First-principles data

## SrTiO$_3$ in the amorphous state, reaction Sr-O + H2O → Sr-OH + H-O of one molecule with one Sr-O bond, at one 2.65 Å bond picked as typical, with the attacked Sr bonded to 7 O, and the leaving O to 1 Ti and 3 Sr at angles of 101°, 116° and 125° to the bond, in the product
r²SCAN+rVV10 results
remark: a learned potential made the glass; other bonds change too
Bader charge on Sr at the site of attack: 1.65 e
net Bader charge on the departing O: -1.35 e
Bader charge on the O atom of the molecule: -1.35 e
net atomic charge of the transferred H from Bader analysis: 0.56 e